{"formula": "ScZrFeGe2", "sg": "C2/m", "xc": "rev-vdW-DF2", "density of electronic states g(E) within roughly 0.2 eV on either side of the Fermi level [states/eV per atom]": 0.718}
{"formula": "V3CAs", "sg": "Cmcm", "xc": "N12", "density of electronic states g(E) within roughly 0.2 eV on either side of the Fermi level [states/eV per atom]": 0.825}
{"formula": "L12 PtNi3", "case": "+2% biaxial strain in the (111) plane", "xc": "LDA", "density of electronic states g(E) within roughly 0.2 eV on either side of the Fermi level [states/eV per atom]": 1.684, "average Fermi velocity [10⁵ m/s]": 2.461, "spin polarization around the Fermi energy [%]": -59.15, "max. atomic spin moment ms [μ_B]": 0.658, "elastic strain energy [meV atom⁻¹]": 12.69, "average in-plane normal stress (+ tensile, − compressive) [GPa]": 9.174}
{"formula": "La2Pd4CuGa3", "sg": "P-4m2", "xc": "PBEsol", "density of electronic states g(E) within roughly 0.2 eV on either side of the Fermi level [states/eV per atom]": 0.693}